DFT results

bismuth indium fluoride (BiInF8) (No. 14) | HSE06+D3 | net magnetic moment μ: 0.00 Bohr magnetons per atom
Ba6Ti3Te2O18 (No. 166) | r²SCAN | net magnetic moment μ: 0.00 Bohr magnetons per atom
vanadium iridium germanide (VIrGe) (No. 216) | r²SCAN | net magnetic moment μ: 0.00 Bohr magnetons per atom
rhenium osmium aluminum silicide (Re3OsAl4Si4) (No. 99) | r²SCAN | net magnetic moment μ: 0.00 Bohr magnetons per atom
RbAl6Si2F27 (No. 155) | r²SCAN | net magnetic moment μ: 0.00 Bohr magnetons per atom
chalcopyrite CuInTe2 | HSE06 | net magnetic moment μ: 0.00 Bohr magnetons per atom
V28O43 (P2) | r²SCAN | net magnetic moment μ: 0.00 Bohr magnetons per atom
rubidium aluminum phosphide (Rb3AlP2) (No. 72) | r2SCAN+rVV10 | net magnetic moment μ: 0.00 Bohr magnetons per atom
titanium tantalum rhenium nitride (TiTa5Re10N24) (No. 12) | PBEsol | net magnetic moment μ: 0.00 Bohr magnetons per atom
Ni-Pd-Cu-In compound Ni2Pd4Cu3In3 (No. 139) | r²SCAN | net magnetic moment μ: 0.00 Bohr magnetons per atom
ordered Ge0.125Si0.875 (No. 215) | HSE06 | net magnetic moment μ: 0.00 Bohr magnetons per atom
LaTh2Ru3 (Pmmn) | r²SCAN | net magnetic moment μ: 0.00 Bohr magnetons per atom
SrTeO3 (No. 14) | r²SCAN | net magnetic moment μ: 0.00 Bohr magnetons per atom
titanium molybdenum carbide (TiMo3C4) (No. 164) | r²SCAN | net magnetic moment μ: 0.00 Bohr magnetons per atom
V2SiO4 (No. 51) | r²SCAN (remark: the magnetic order is undecided) | net magnetic moment μ: 0.00 Bohr magnetons per atom
ordered NiGa0.25Al0.75 (No. 123) | r²SCAN | net magnetic moment μ: 0.00 Bohr magnetons per atom
Zr7C6O2 (No. 164) | r²SCAN | net magnetic moment μ: 0.00 Bohr magnetons per atom
terbium zirconium nitride (Tb5ZrN6) (No. 194) | r²SCAN (remark: 4f moments left out; the magnetic order is undecided) | net magnetic moment μ: 0.00 Bohr magnetons per atom
cerium silicide (CeSi2) (No. 141) | r²SCAN (remark: the magnetic order is undecided) | net magnetic moment μ: 0.30 Bohr magnetons per atom
Co-Ir-Ga-Al compound CoIr3Ga2Al2 (No. 224) | r²SCAN (remark: the magnetic order is undecided) | net magnetic moment μ: 0.00 Bohr magnetons per atom
neodymium samarium tantalum oxide (NdSm2Ta3O12) (No. 13) | r²SCAN (remark: 4f moments left out) | net magnetic moment μ: 0.00 Bohr magnetons per atom
calcium iridium arsenide (Ca2IrAs) (No. 63) | r2SCAN+rVV10 | net magnetic moment μ: 0.00 Bohr magnetons per atom
Cs2AgAu2 (Cmce) | r2SCAN+rVV10 | net magnetic moment μ: 0.00 Bohr magnetons per atom
Cs2Sc3O2N2 (No. 11) | r2SCAN+rVV10 | net magnetic moment μ: 0.00 Bohr magnetons per atom